DFT results

Calculations on polar orthorhombic (Pca21) HfO2 with Ca on 3.12% of the cation sites and compensating vacancies on 1.56% of the O sites ((111) film at +3% biaxial strain, one quasi-random Hf31CaO63 cell, single domain, axis 1 the long one and 3 along the polarization as counted from fluorite) with DFT (LDA) (remark: not checked against measurements) yield an elastic constant C44 of 73 GPa, an elastic constant C55 of 57 GPa and an elastic constant C66 of 95 GPa.

Calculations on orthorhombic Pca2₁ Hf0.75Zr0.25O2 (stress-free, one quasi-random Hf24Zr8O64 cell, single domain, axis 1 the long one and 3 along the polarization as counted from fluorite) with DFT-PBEsol (remark: not checked against measurements) yield an elastic constant C44 of 89 GPa, an elastic constant C55 of 91 GPa and an elastic constant C66 of 131 GPa.

Calculations on polar orthorhombic (Pca21) HfO2 with Ce on 6.25% of the cation sites ((001) film at +3% biaxial strain, one quasi-random Hf30Ce2O64 cell, single domain, axis 1 the long one and 3 along the polarization as counted from fluorite) with DFT (LDA) (remark: not checked against measurements) yield an elastic constant C44 of 86 GPa, an elastic constant C55 of 68 GPa and an elastic constant C66 of 102 GPa.

With DFT-PBEsol, we obtain for polar orthorhombic (Pca21) ZrO2 with Ga on 3.12% of the cation sites and Nb on 3.12% of the cation sites (stress-free, one quasi-random Zr30GaNbO64 cell, single domain, axis 1 the long one and 3 along the polarization as counted from fluorite) (remark: not checked against measurements) an elastic constant C44 of 77 GPa, an elastic constant C55 of 79 GPa and an elastic constant C66 of 113 GPa.

Calculations on polar orthorhombic (Pca21) ZrO2 with Nd on 6.25% of the cation sites and compensating vacancies on 1.56% of the O sites ((001) film at +2% biaxial strain, one quasi-random Zr30Nd2O63 cell, single domain, axis 1 the long one and 3 along the polarization as counted from fluorite) with DFT-PBEsol (remark: not checked against measurements) yield an elastic constant C44 of 72 GPa, an elastic constant C55 of 53 GPa and an elastic constant C66 of 83 GPa.

Calculations on polar orthorhombic (Pca21) HfO2 with Al on 6.25% of the cation sites, Ti on 3.12% of the cation sites and compensating vacancies on 1.56% of the O sites (stress-free, one quasi-random Hf29Al2TiO63 cell, single domain, axis 1 the long one and 3 along the polarization as counted from fluorite) with DFT-PBEsol (remark: not checked against measurements) yield an elastic constant C44 of 72 GPa, an elastic constant C55 of 62 GPa and an elastic constant C66 of 102 GPa.

Calculations on orthorhombic Pca2₁ ZrO2 ((011) film at +1% biaxial strain, single domain, axis 1 the long one and 3 along the polarization as counted from fluorite) with DFT-PBEsol (remark: not checked against measurements) yield an elastic constant C44 of 81 GPa, an elastic constant C55 of 78 GPa and an elastic constant C66 of 115 GPa.

With DFT-HSE06, we obtain for polar orthorhombic (Pca21) HfO2 with Zr on 75% of the cation sites, with the dopants filling adjacent cation planes in turn, normal to the polar phase's b axis (stress-free, Zr24Hf8O64 cell, single domain, axis 1 the long one and 3 along the polarization as counted from fluorite) (remark: not checked against measurements) an elastic constant C44 of 92 GPa, an elastic constant C55 of 86 GPa and an elastic constant C66 of 126 GPa.

Calculations on polar orthorhombic (Pca21) Hf0.5Zr0.5O2 with Al on 6.25% of the cation sites and W on 3.12% of the cation sites (stress-free, one quasi-random Zr15Hf14Al2WO64 cell, single domain, axis 1 the long one and 3 along the polarization as counted from fluorite) with DFT-PBEsol (remark: not checked against measurements) yield an elastic constant C44 of 80 GPa, an elastic constant C55 of 73 GPa and an elastic constant C66 of 111 GPa.

Calculations on polar orthorhombic (Pca21) ZrO2 with Be on 9.38% of the cation sites and compensating vacancies on 4.69% of the O sites (stress-free, one quasi-random Zr29Be3O61 cell, single domain, axis 1 the long one and 3 along the polarization as counted from fluorite) with DFT (LDA) (remark: not checked against measurements; the polar phase is strongly distorted; a more distorted form of the stress-free polar phase is lower) yield an elastic constant C44 of 65 GPa, an elastic constant C55 of 65 GPa and an elastic constant C66 of 83 GPa.

With DFT-r2SCAN, we obtain for Gd,Ga-codoped polar orthorhombic (Pca2_1) Hf0.5Zr0.5O2 with Gd on 3.12% and Ga on 3.12% of the cation sites and compensating vacancies on 1.56% of the O sites (stress-free, one quasi-random Hf15Zr15GdGaO63 cell, single domain, axis 1 the long one and 3 along the polarization as counted from fluorite) (remark: not checked against measurements) an elastic constant C44 of 78 GPa, an elastic constant C55 of 72 GPa and an elastic constant C66 of 112 GPa.

With r2SCAN+rVV10, we obtain for polar orthorhombic (Pca21) ZrO2 with In on 6.25% of the cation sites and compensating vacancies on 1.56% of the O sites (stress-free, one quasi-random Zr30In2O63 cell, single domain, axis 1 the long one and 3 along the polarization as counted from fluorite) (remark: not checked against measurements) an elastic constant C44 of 81 GPa, an elastic constant C55 of 79 GPa and an elastic constant C66 of 112 GPa.

Calculations on polar orthorhombic (Pca21) Hf0.5Zr0.5O2 with Ti on 12.5% of the cation sites ((001) film at +2% biaxial strain, one quasi-random Hf14Zr14Ti4O64 cell, single domain, axis 1 the long one and 3 along the polarization as counted from fluorite) with DFT-PBEsol (remark: not checked against measurements) yield an elastic constant C44 of 74 GPa, an elastic constant C55 of 36 GPa and an elastic constant C66 of 86 GPa.

With DFT (LDA), we obtain for polar orthorhombic (Pca21) Hf0.75Zr0.25O2 with La on 12.5% of the cation sites and compensating vacancies on 3.12% of the O sites (stress-free, one quasi-random Hf21Zr7La4O62 cell, single domain, axis 1 the long one and 3 along the polarization as counted from fluorite) (remark: not checked against measurements) an elastic constant C44 of 75 GPa, an elastic constant C55 of 66 GPa and an elastic constant C66 of 84 GPa.

Calculations on polar orthorhombic (Pca21) ZrO2 with La on 12.5% of the cation sites and compensating vacancies on 3.12% of the O sites ((001) film at +2% biaxial strain, one quasi-random Zr28La4O62 cell, single domain, axis 1 the long one and 3 along the polarization as counted from fluorite) with DFT-PBEsol (remark: not checked against measurements; the polar phase is strongly distorted) yield an elastic constant C44 of 55 GPa, an elastic constant C55 of 33 GPa and an elastic constant C66 of 55 GPa.

With DFT-PBEsol, we obtain for polar orthorhombic (Pca21) ZrO2 with Ti on 9.38% of the cation sites (stress-free, one quasi-random Zr29Ti3O64 cell, single domain, axis 1 the long one and 3 along the polarization as counted from fluorite) (remark: not checked against measurements) an elastic constant C44 of 73 GPa, an elastic constant C55 of 66 GPa and an elastic constant C66 of 109 GPa.